First-principles data

r2SCAN+rVV10 predicts that interstitial Ag in In4TiSe2S6 [R3m] (remark: may include the filling of a band) has an E_b of one added Ag atom of -0.07 eV.
r2SCAN+rVV10 predicts that silver in an interstitial position (Ag_i) in tetragonal Cd6SnSe4S4 [P-42m, tetragonal] (remark: may include the filling of a band) has an E_b of one added Ag atom of -0.70 eV.
r2SCAN+rVV10 gives silver in an interstitial position (Ag_i) in tetragonal Mg34SiTe36 [P-4m2, tetragonal] an E_b of one added Ag atom of 0.33 eV, a ΔV_rel(Ag_i) of 27.7 Å³ and a ΔM_tot of the cell on adding one Ag atom of 1 μ_B.
r²SCAN gives silver in an interstitial position (Ag_i) in triclinic LaLu3Cr6O24 [P-1, triclinic] (remark: may include the filling of a band) an E_b of one added Ag atom of 0.03 eV.
r2SCAN+rVV10 gives silver in an interstitial position (Ag_i) in cubic Cd27Te19Se8 [F-43m, cubic] (remark: may include the filling of a band) an E_b of one added Ag atom of 0.02 eV.
r2SCAN+rVV10 gives silver in an interstitial position (Ag_i) in orthorhombic Hg2ScIn3Sn2S12 [Imm2, orthorhombic] (remark: may include the filling of a band) an E_b of one added Ag atom of 0.10 eV.
r2SCAN+rVV10 predicts that silver in an interstitial position (Ag_i) in tetragonal Tl2CdTe4 [I-4, tetragonal] (remark: may include the filling of a band) has an E_b of one added Ag atom of -0.20 eV.
r²SCAN predicts that silver in an interstitial position (Ag_i) in cubic BaVF7 [Pa-3, cubic] (remark: may include the filling of a band) has an E_b of one added Ag atom of -0.55 eV.